Simulation summary

* CuAg2C3N3Se3 (space group No. 8): GGA-PBEsol orientationally averaged effective hole mass (harmonic average) 0.508 m_e, isotropic shear modulus μ (Hill approximation) 8.69 GPa, VRH Young's modulus 24.09 GPa, maximum phonon frequency at Γ (simulation cell) 2187 cm-1, Poisson's ratio (Voigt–Reuss–Hill average) 0.387, polycrystalline longitudinal elastic wave velocity vl 3.587 km/s
* Be2PdO4 (space group No. 65): r2SCAN+D3(BJ) orientationally averaged effective hole mass (harmonic average) 1.987 m_e
* Rb2TlTaSe4 (space group No. 121): rev-vdW-DF2 (remark: doubtful) orientationally averaged effective hole mass (harmonic average) 0.971 m_e
* ordered Cs2Te0.5Se0.5S2 (space group No. 8): r2SCAN+D3(BJ)-ATM orientationally averaged effective hole mass (harmonic average) 6.042 m_e, maximum phonon frequency at Γ (simulation cell) 372.9 cm-1
* Cd2YPO6 (space group No. 148): GGA-PBEsol orientationally averaged effective hole mass (harmonic average) 3.143 m_e, isotropic shear modulus μ (Hill approximation) 81.07 GPa, VRH Young's modulus 212.5 GPa, Poisson's ratio (Voigt–Reuss–Hill average) 0.311, polycrystalline longitudinal elastic wave velocity vl 6.699 km/s
* CaAg2S2 (space group No. 164): GGA-PBEsol orientationally averaged effective hole mass (harmonic average) 0.358 m_e, isotropic shear modulus μ (Hill approximation) 30.25 GPa, VRH Young's modulus 79.43 GPa, C11 113.8 GPa, C12 54.74 GPa
* Ba3La4O9 (space group No. 146): GGA-PBEsol (remark: doubtful) orientationally averaged effective hole mass (harmonic average) 2.245 m_e
* BaAs2O4 (space group No. 166): rVV10 orientationally averaged effective hole mass (harmonic average) 0.854 m_e